Calculated properties

r²SCAN+rVV10 run on (001)-oriented polar orthorhombic HfO2 (space group Pca2_1) between short-circuited (110)-oriented tungsten electrodes, 8 cation planes thick, bcc W strained to fit the film, abrupt single-domain model, polarization counted from cubic fluorite, with 1/2 N added for each outermost cation at its top interface, polarized toward the top interface, planes counted from the interface that the polarization points away from (remark: not checked against measurements) finished: g(EF) for cation layer 1 = 0.10 per eV per cation, g(EF) for cation layer 2 = 0.0063 per eV per cation, g(EF) for cation layer 3 = 0.00031 per eV per cation, g(EF) for cation layer 4 = 2.1e-05 per eV per cation, g(EF) for cation layer 5 = 2.9e-05 per eV per cation, g(EF) for cation layer 6 = 0.00033 per eV per cation
r²SCAN+rVV10 run on a shorted capacitor of polar (Pca21) Hf0.5Zr0.5O2 (001) between Si-ended CoSi2(001) electrodes, 8 cation planes thick, ordered alloy, fluorite-type CoSi2 strained to fit the film, abrupt single-domain model, polarization counted from cubic fluorite, with 1/2 F added for each outermost cation at its top interface, polarized toward the top interface, planes counted from the interface that the polarization points away from (remark: not checked against measurements; the electrode is strained by up to 5.1%) finished: g(EF) for cation layer 1 = 0.052 per eV per cation, g(EF) for cation layer 2 = 0.0053 per eV per cation, g(EF) for cation layer 3 = 0.00022 per eV per cation, g(EF) for cation layer 4 = 1.5e-05 per eV per cation, g(EF) for cation layer 5 = 2.1e-05 per eV per cation, g(EF) for cation layer 6 = 0.00041 per eV per cation
r²SCAN+rVV10 run on (111)-oriented polar orthorhombic Hf0.5Zr0.5O2 (space group Pca2_1) between short-circuited (0001)-oriented ruthenium electrodes, 6 cation planes thick, ordered alloy, hcp Ru strained to fit the film, abrupt single-domain model, polarization counted from cubic fluorite, with Ge in place of all the outermost cations at its top interface, polarized away from the top interface, planes counted from the interface that the polarization points away from (remark: not checked against measurements) finished: g(EF) for cation layer 1 = 0.039 per eV per cation, g(EF) for cation layer 2 = 0.0032 per eV per cation, g(EF) for cation layer 3 = 0.00016 per eV per cation, g(EF) for cation layer 4 = 0.00030 per eV per cation, g(EF) for cation layer 5 = 0.0055 per eV per cation, g(EF) for cation layer 6 = 0.12 per eV per cation
r²SCAN+rVV10 run on MFM capacitor of wurtzite-structure Al0.67Sc0.33N (0001) on Mo(110) and under W(110), with the electrodes shorted, 8 cation planes thick, ordered alloy with zigzag chains of the rarer cation, bcc Mo and bcc W strained to fit the film, abrupt single-domain model, polarized away from the top interface, planes counted from the interface that the polarization points away from (remark: not checked against measurements) finished: g(EF) for cation layer 1 = 0.051 per eV per cation, g(EF) for cation layer 2 = 0.0050 per eV per cation, g(EF) for cation layer 3 = 0.00066 per eV per cation, g(EF) for cation layer 4 = 0.00012 per eV per cation, g(EF) for cation layer 5 = 0.00027 per eV per cation, g(EF) for cation layer 6 = 0.0014 per eV per cation
r²SCAN+rVV10 run on (001)-oriented polar orthorhombic Hf0.5Zr0.5O2 (space group Pca2_1) between short-circuited (110)-oriented palladium electrodes, 8 cation planes thick, ordered alloy, fcc Pd strained to fit the film, abrupt single-domain model, polarization counted from cubic fluorite, polarized from bottom to top, with one O moved from the film's outermost layer into the electrode at the top interface, one per 79 Å², neutral cell, planes counted from the interface that the polarization points away from (remark: not checked against measurements; an electrode reconstructed; the defect may be spread over several sites) finished: g(EF) for cation layer 1 = 0.031 per eV per cation, g(EF) for cation layer 2 = 0.0022 per eV per cation, g(EF) for cation layer 3 = 0.00015 per eV per cation, g(EF) for cation layer 4 = 1.3e-05 per eV per cation, g(EF) for cation layer 5 = 2.8e-05 per eV per cation, g(EF) for cation layer 6 = 0.00037 per eV per cation
r²SCAN+rVV10 run on a shorted capacitor of polar (Pca21) Hf0.5Zr0.5O2 (001) between Mo(110) electrodes, 8 cation planes thick, ordered alloy, bcc Mo strained to fit the film, abrupt single-domain model, polarization counted from cubic fluorite, polarized from bottom to top, with one added O atom between cation planes 4 and 5 from the bottom, one per 79 Å², neutral cell, planes counted from the interface that the polarization points away from (remark: not checked against measurements) finished: g(EF) for cation layer 1 = 0.097 per eV per cation, g(EF) for cation layer 2 = 0.0058 per eV per cation, g(EF) for cation layer 3 = 0.00033 per eV per cation, g(EF) for cation layer 4 = 2.8e-05 per eV per cation, g(EF) for cation layer 5 = 5.7e-05 per eV per cation, g(EF) for cation layer 6 = 0.00070 per eV per cation
r²SCAN+rVV10 run on short-circuited TiN(111)/Hf0.5Zr0.5O2(001)/TiN(111) capacitor with a polar Pca2_1 film and N-terminated electrodes, 8 cation planes thick, ordered alloy, rock-salt TiN strained to fit the film, abrupt single-domain model, polarization counted from cubic fluorite, with 1/2 O added and 1/2 H added for each outermost cation at its top interface, polarized away from the top interface, planes counted from the interface that the polarization points away from (remark: not checked against measurements; an electrode reconstructed) finished: g(EF) for cation layer 1 = 9.2e-05 per eV per cation, g(EF) for cation layer 2 = 6e-06 per eV per cation, g(EF) for cation layer 3 = 4.5e-07 per eV per cation, g(EF) for cation layer 4 = 5.6e-07 per eV per cation, g(EF) for cation layer 5 = 3.9e-06 per eV per cation, g(EF) for cation layer 6 = 2.8e-05 per eV per cation
r²SCAN+rVV10 run on a shorted capacitor of polar (Pca21) Hf0.5Zr0.5O2 (001) between CoAl(110) electrodes, 8 cation planes thick, ordered alloy, CsCl-type CoAl strained to fit the film, abrupt single-domain model, polarization counted from cubic fluorite, polarized from bottom to top, with one O vacancy in the outermost layer at the bottom interface, one per 79 Å², neutral cell, planes counted from the interface that the polarization points away from (remark: not checked against measurements; the electrode is strained by up to 6.9%) finished: g(EF) for cation layer 1 = 0.053 per eV per cation, g(EF) for cation layer 2 = 0.0027 per eV per cation, g(EF) for cation layer 3 = 0.00016 per eV per cation, g(EF) for cation layer 4 = 1.4e-05 per eV per cation, g(EF) for cation layer 5 = 2.6e-05 per eV per cation, g(EF) for cation layer 6 = 0.00037 per eV per cation
r²SCAN+rVV10 run on (001)-oriented polar orthorhombic HfO2 (space group Pca2_1) between short-circuited (110)-oriented molybdenum electrodes, 8 cation planes thick, bcc Mo strained to fit the film, abrupt single-domain model, polarization counted from cubic fluorite, with 1/2 O added for each outermost cation at its top interface, polarized toward the top interface, planes counted from the interface that the polarization points away from (remark: not checked against measurements) finished: g(EF) for cation layer 1 = 0.094 per eV per cation, g(EF) for cation layer 2 = 0.0055 per eV per cation, g(EF) for cation layer 3 = 0.00030 per eV per cation, g(EF) for cation layer 4 = 2.2e-05 per eV per cation, g(EF) for cation layer 5 = 3.2e-05 per eV per cation, g(EF) for cation layer 6 = 0.00045 per eV per cation
r²SCAN+rVV10 run on short-circuited Cu/PbTiO3/Cu heterostructure (tetragonal P4mm film, all layers (001)-oriented), 17 cation planes thick, ending in TiO2, fcc Cu strained to fit the film, abrupt single-domain model, planes counted from the interface that the polarization points away from (remark: not checked against measurements; the electrode is strained by up to 8.7%) finished: g(EF) for cation layer 1 = 0.053 per eV per cation, g(EF) for cation layer 2 = 0.0094 per eV per cation, g(EF) for cation layer 3 = 0.0052 per eV per cation, g(EF) for cation layer 4 = 0.00032 per eV per cation, g(EF) for cation layer 5 = 0.00021 per eV per cation, g(EF) for cation layer 6 = 4.1e-05 per eV per cation
r²SCAN+rVV10 run on shorted capacitor of tetragonal (P4mm) BaTiO3 (001) between Ru(0001) electrodes, 11 cation planes thick, ending in BaO, hcp Ru strained to fit the film, single domain, planes counted from the interface that the polarization points away from (remark: not checked against measurements; an interface reacted) finished: g(EF) for cation layer 1 = 0.027 per eV per cation, g(EF) for cation layer 2 = 0.0078 per eV per cation, g(EF) for cation layer 3 = 0.00017 per eV per cation, g(EF) for cation layer 4 = 0.00033 per eV per cation, g(EF) for cation layer 5 = 4.1e-06 per eV per cation, g(EF) for cation layer 6 = 5.1e-05 per eV per cation
r²SCAN+rVV10 run on shorted thin-film capacitor of wurtzite-structured Al0.67Sc0.33N(0001) with Ti-terminated TiN(111) as top and bottom electrodes, 8 cation planes thick, ordered alloy with zigzag chains of the rarer cation, rock-salt TiN strained to fit the film, abrupt single-domain model, polarized from bottom to top, with one N vacancy in the layer of cation plane 4 from the bottom, one per 55 Å², neutral cell, planes counted from the interface that the polarization points away from (remark: not checked against measurements; the electrode is strained by up to 5.6%) finished: g(EF) for cation layer 1 = 0.050 per eV per cation, g(EF) for cation layer 2 = 0.012 per eV per cation, g(EF) for cation layer 3 = 0.0028 per eV per cation, g(EF) for cation layer 4 = 0.00099 per eV per cation, g(EF) for cation layer 5 = 0.00027 per eV per cation, g(EF) for cation layer 6 = 0.00086 per eV per cation